DFT results

We ran PBEsol on MgMnTeO6 (P312) (at 6 GPa) (remark: not the ground state) and found that its volume per atom is 10 Å3/atom. When orthorhombic thallium nickel selenide (Tl$_{2}$Ni$_{3}$Se$_{4}$) (Fmmm) is calculated with MACE-MPA-0 (machine-learned potential), the volume per atom is 23 Å3/atom. When rhombohedral intermetallic Au$_{2}$CuIn$_{4}$ (R$\bar{3}$m) is calculated with PBEsol, the volume per atom is 21 Å3/atom. We ran r2SCAN on cubic lanthanum bismuth selenide (La$_{6}$BiSe$_{8}$) (Fm$\bar{3}$m) and found that its volume per atom is 30 Å3/atom.